First-principles data

triclinic Hg₂S₆SnZn₃ (space group P1) by HSE06 → cell volume per atom 23.7 Å³ per atom
hexagonal BaCaHN (space group P6₃mc) by HSE06 → unit-cell parameter a 4.295 Å, lattice constant c 9.683 Å, mass per unit volume 4.132 g cm⁻³, avg. NN distance r_NN 2.422 Å, minimum distance from Ba to its nearest neighbors 2.488 Å
orthorhombic Ga₂MgN₄Sn (space group Pmm2), -3.6% axial strain in the [010] direction by HSE06 → cell volume per atom 12.4 Å³ per atom
orthorhombic C₆H₁₅Cl₃CuN₂O (space group Pna2₁) by optB88-vdW+U → net spin moment 0.04 μ_B/atom
Sc2Ni8ZnAu (space group P-4m2) by PET-OMat-S (machine-learned potential) → cell volume per atom 13.0 Å³ per atom
rhombohedral Cu₄NiZn₂ (space group R3m) by SevenNet-0 (machine-learned potential) → cell volume per atom 12.3 Å³ per atom
monoclinic Cd₆SSe₂Te₃ (space group Pm) by Stillinger-Weber (force field) → G_VRH 25.05 GPa, aggregate Young's modulus Y (VRH) 64.02 GPa, ν_VRH 0.278, speed of sound (longitudinal, polycrystalline) 3.773 km/s, polycrystalline transverse sound velocity 2.092 km/s, Debye temperature derived from elastic moduli 222.9 K
rhombohedral HfPd₄Sn₃ (space group R3̄m) by PBEsol+SOC → calculated electronic band gap 0.00 eV